DFT results

[r2SCAN+rVV10] dried amorphous SiO2, with strained, exposed Si and 1.4 free OH per nm², reaction O-H* + SiMe3(NMe2) → O-SiMe3* + HNMe2 (first ligand exchange), 1.45 nm² cell (remark: a more strongly bound state lies off this path; one patch of a glass that a learned potential made): zero-point vibrational energy (ZPVE) correction to the barrier height, measured from the adsorbed state = 0.05 eV, change in zero-point energy on adsorption, before reaction = 0.00 eV
[r2SCAN+rVV10] H-Si(111) surface with each top Si atom singly terminated, etch step (*Si)GeCl3 + H2O(g) → *SiH + GeCl3(OH)(g) (H2O breaking the last Ge-Si back bond), 1.15 nm² cell: ZPE correction to Ea (adsorbed state → TS) = -0.12 eV, change in zero-point energy from the separated reactants to the transition state = -0.07 eV, change in zero-point energy upon adsorption, before reaction = 0.04 eV, zero-point contribution to ΔE_rxn from separated reactants to separated products = -0.02 eV